Computed values

mono-H-terminated Si(111), one H per top-layer Si, etch step (*Si)3SiF + F(g) → (*Si)2SiF2 + *Si• (F• breaking the Si-Si back bond), periodic surface cell, 1.15 nm² in area by RPBE//r²SCAN+rVV10 (remark: r2SCAN+rVV10 missed its lab check on barriers; a barrierless path may exist; its electronic state is in doubt; semilocal DFT tends to lower or remove radicals' barriers; the etchant has already bound at the start; the saddle may be that of another motion) => activation energy from the initial state 0.51 eV, transition-state energy vs. reactants at infinite separation -2.51 eV
methylated amorphous SiO2 (a model of SiOCH), with 2.8 Si-CH3 and 1.4 OH per nm², carrying the product of O-H* + Ru(dmbd)(CO)3 → O-Ru(CO)3(dmbd·H)*, reaction Ru(CO)3(dmbd·H)* + H2 → RuH(CO)3* + dmbd·H2, 1.45 nm² of surface per supercell by rev-vdW-DF2//r²SCAN+rVV10 (remark: not checked against measurements; a higher saddle may lie on the way; one patch of a glass that a learned potential made; the slab may have a lower form) => ΔE‡ (from the adsorbed state) 1.06 eV, ETS − E(separated reactants) 0.98 eV